Calculated properties

When Mo1 N4 Nb3 in No. 187 is calculated with DFT (r2SCAN), the modulus of elasticity in shear is 220 GPa and the Young's modulus (Y) is 544 GPa. When sodium iron phosphate in No. 62 is calculated with r2SCAN+U, the modulus of elasticity in shear is 47 GPa and the Young's modulus (Y) is 120 GPa.